With r2SCAN, we obtain for Ca4Ir2RhPtN4 (Fmmm) a density of states N(E) averaged over approximately E<sub>F</sub> ± 0.4 eV of 0.323 states/eV per atom. With vdW-DF2, we obtain for Co<sub>4</sub>Fe<sub>3</sub>Ni<sub>5</sub> (P4/mmm) a density of states N(E) averaged over approximately E<sub>F</sub> ± 0.4 eV of 0.858 states/eV per atom, a spin polarization around the Fermi energy of -53.36 % and a maximum local spin moment of 2.858 Bohr magnetons. With WC, we obtain for As<sub>2</sub>MoNi<sub>9</sub> (P4/mmm) a density of states N(E) averaged over approximately E<sub>F</sub> ± 0.4 eV of 1.040 states/eV per atom. Calculations on B<sub>2</sub>N<sub>3</sub>P<sub>3</sub>Sb<sub>4</sub> (P3m1) with r²SCAN+rVV10 yield a density of states N(E) averaged over approximately E<sub>F</sub> ± 0.4 eV of 0.291 states/eV per atom. With r2SCAN, we obtain for Sr4PdCuZn2 (P-6) (remark: doubtful) a density of states N(E) averaged over approximately E<sub>F</sub> ± 0.4 eV of 0.690 states/eV per atom and an energy difference ΔE with respect to the P-6m2 ordered configuration of 0.585 meV atom⁻¹. Calculations on Y2HfTaZn12 (P-6m2) with LDA yield a density of states N(E) averaged over approximately E<sub>F</sub> ± 0.4 eV of 0.424 states/eV per atom. With PBEsol, we obtain for Ga<sub>3</sub>InZn<sub>4</sub>Zr<sub>8</sub> (Immm) a density of states N(E) averaged over approximately E<sub>F</sub> ± 0.4 eV of 0.704 states/eV per atom. With vdW-DF-C09, we obtain for IrNi<sub>3</sub>Pt<sub>4</sub>Si<sub>4</sub> (Pm) a density of states N(E) averaged over approximately E<sub>F</sub> ± 0.4 eV of 0.256 states/eV per atom. With r2SCAN, we obtain for MoNbS<sub>4</sub> (Pmmn) a density of states N(E) averaged over approximately E<sub>F</sub> ± 0.4 eV of 0.482 states/eV per atom. Calculations on B<sub>5</sub>Ga<sub>3</sub>N<sub>6</sub>Sb<sub>2</sub> (Pm) (under 7.5 GPa pressure) with BEEF-vdW yield a density of states N(E) averaged over approximately E<sub>F</sub> ± 0.4 eV of 0.136 states/eV per atom. Calculations on Nb3WFe2 (P4/mmm) (no spin) with SCAN yield a density of states N(E) averaged over approximately E<sub>F</sub> ± 0.4 eV of 0.982 states/eV per atom. Calculations on AgFe2SbTe4 (Aem2) with mBEEF yield a density of states N(E) averaged over approximately E<sub>F</sub> ± 0.4 eV of 0.505 states/eV per atom, a spin polarization around the Fermi energy of -0.19 % and a maximum local spin moment of 2.961 Bohr magnetons.